Calculated properties

Gold-197 Mössbauer spectra of monoclinic InAu2Sr8 (space group C2/m) was studied in r2SCAN meta-GGA, where its quadrupolar splitting for Au equals -1.05 mm/s, its principal EFG component Vzz at the Au site equals -9.87 ×10²¹ V/m² and its EFG asymmetry parameter η at the Au site equals 0.19. Within r2SCAN with spin–orbit coupling, Heusler Co2TiAl (space group Fm-3m) is found to have an orbital moment of Co for a-axis magnetisation of 0.037 μ_B. Within r2SCAN meta-GGA, Se_Si in N57.14Si42.86 glass (mean across sites) (remark: the same calculation in HSE06 failed its lab check in oxides; a learned potential made the glass) is found to have a (2+/+) charge transition level above the VBM of -0.15 eV and a (2+/0) charge transition level above the VBM of -0.09 eV. rhombohedral OsCs4O6 (space group R-3c) was studied in r2SCAN meta-GGA, where its principal EFG component Vzz at the Os site equals -2.10 ×10²¹ V/m², its EFG asymmetry parameter η at the Os site equals 0.00, its magnitude of CQ(Os) equals 43.7 MHz and its highest Os NQR frequency equals 21.9 MHz.